First-principles data

Nd-doped, O-deficient anatase TiO2 (2 Nd_Ti + 1 V_O in 12 f.u.), lowest-energy configuration found, zero stress, space group P1 / r2SCAN+rVV10 (remark: not checked against measurements; the anatase cell is partly reconstructed) / average bond length at the Ti sites: 1.909 angstrom / Ti effective coordination number: 5.1 / average bond length at the Nd sites: 2.394 angstrom / Nd effective coordination number: 6.1
gaseous SiH2(NEt2)2 / PBE0-D3(BJ) / dipole moment: 1.05 D / HOMO energy, E_HOMO: -6.03 eV / calculated HOMO-LUMO separation: 5.82 eV / ZPVE: 778.3 kJ mol⁻¹ / standard absolute molar entropy, 298 K: 522 J/(mol K) / strongest IR band position (harmonic): 2179 1/cm
amorphous SiO2 with 4.1 OH per nm², reaction O-H* + HfI4 → O-HfI3* + HI at a full inhibitor layer of acetic acid (bound by AcOH + OH* → C2H3O2* + H2O; 3.4 per nm²), 1.45 nm² cell, gas at 10 Pa / transition-state theory on rev-vdW-DF2//r2SCAN+rVV10 (remark: not checked against measurements; one patch of a glass that a learned potential made; the slab has a lower form; with estimated vibrations) / Ea,des of the gaseous product at 250 °C (Arrhenius): 0.28 eV / log10 k_des (k_des in s⁻¹) for the gaseous product at 250 °C: 12.5
an extra Pb atom in amorphous Si3N4, charge 0, mean over cells' lowest sites / DFT (r2SCAN) (remark: a learned potential made the glass; the guest binds to a flaw of the glass in some cells) / q_Bader(Pb): 1.23 e / total magnetisation: 0 Bohr magnetons
the Σ51 (117)[1-10] symmetric tilt grain boundary in rock-salt MgO / DFT (r2SCAN) / radius of the largest sphere that contains no nucleus: 3.31 angstrom
monoclinic InGaZnO4 (P2/m), Pt at the Ga position, ordered cation distribution, stable (not metastable) configuration for each charge state / hybrid DFT (HSE06) (remark: the supercell may bias an open shell's anisotropy; not checked against measurements) / (0/-1) charge transition level above the VBM at -1.5% hydrostatic volume change: 2.466 eV / (0/-1) charge transition level above the VBM at +1.5% hydrostatic volume change: 2.418 eV / Fermi level above EV at which the stable charge state changes between 0 and -1, with -2% biaxial strain in the (001) plane: 2.630 eV / Fermi level above EV at which the stable charge state changes between 0 and -1, with +2% biaxial strain in the (001) plane: 2.250 eV / defect level E(0/-1) − Ev, uniaxially stressed along [100] to -1% strain: 2.465 eV / defect level E(0/-1) − Ev, uniaxially stressed along [100] to +1% strain: 2.423 eV
MgCu2-type SrPt2, r2SCAN-relaxed structure / HSE06 + Boltzmann transport with a constant relaxation time (remark: the same calculation in r2SCAN missed its lab check on Hall coefficients for a constant mean free path; the mean Hall coefficient's sign depends on the scattering that is assumed) / initial slope dρ_H/dB of the ordinary Hall resistivity at 295 K (negative if electron-like): 2.22 ×10⁻¹⁰ m³/C
bare molybdenum(110), reaction SiMe2(nOct)(NMe2) → C12H28NSi* + H* (by C-H scission; SiMe2(nOct)(NMe2) = (dimethylamino)dimethyl(octyl)silane), slab cell with a surface area of 1.54 nm² / optB88-vdW//r2SCAN+rVV10 (remark: not checked against measurements) / reaction energy before product desorption, relative to the separated reactants, with the surface annealed: -2.58 eV
gas-phase reaction IrHF4 → IrF3 + HF / PBE0-D3(BJ) (remark: not checked against measurements; spin-orbit coupling is treated only roughly; a ground state's spin is unsure) / one-step activation enthalpy at 298 K: 65.1 kJ mol⁻¹ / one-step entropy change on activation at 298 K and 1 bar: 6 J/(mol K)
CH3C(C)C(CH)CH3* ⟶ CH3C(C)C(C)CH3* + H* dissociation on the mixed Ru/Si-terminated (110) facet of RuSi (CsCl type) / rev-vdW-DF2 (remark: not checked against measurements) / reaction energy at infinite separation of the adsorbed species: 0.00 eV
gas-phase reaction SnF2Cl2 → SnF2Cl + Cl / a collision-limit estimate on r2SCAN-D4//PBE0-D3(BJ) (remark: not checked against measurements) / common logarithm of an upper bound on the high-pressure-limit rate constant in s⁻¹ at 200 °C: -20.5 / common logarithm of an upper bound on the high-pressure-limit rate constant in s⁻¹ at 300 °C: -14.0 / common logarithm of an upper bound on the high-pressure-limit rate constant in s⁻¹ at 400 °C: -9.3
bare, unpassivated (0001) surface of the α polymorph of Al2O3, Cl atom (bonded to Al of the surface) of reacted BCl3 (split into BCl2 (on Al and O) and Cl (on Al)), at a coverage of 0.73/nm² / r2SCAN+rVV10 (remark: other products may be lower) / Cl–Al bond length to the surface: 2.12 angstrom / vertical distance above the highest heavy atom of the adsorbate-free surface: 2.8 angstrom
the reaction SiBr* → Br* + Si* on Si-terminated tetragonal MoSi2(112) / rev-vdW-DF2 (remark: this method missed its lab check; the surface itself rearranges) / Ea from the adsorbed reactant: 0.21 eV
CH2C(O)CHC(CH2)O* dissociation into CH2C(CH)O* and CH2CO* on Ni(111) / optB88-vdW//rev-vdW-DF2 (remark: the same calculation in rev-vdW-DF2 missed its lab check) / Ea from the adsorbed reactant: 1.21 eV
orthorhombic Hf0.5Zr0.5O2 sandwiched between W(001) electrodes, model's only W atom bonded to seven W and two O in the electrode in a stack / PBEsol on r2SCAN geometries (remark: atoms' shifts narrowly missed their lab check; one small model of the interface) / initial-state W 4f CLS vs. the electrode-interior average: 0.41 eV
gaseous RuH(OSiH3)(C2H5)Cp(CO) / ωB97X-D3(BJ) (remark: a species has a lower, rearranged form) / dipole moment: 5.38 D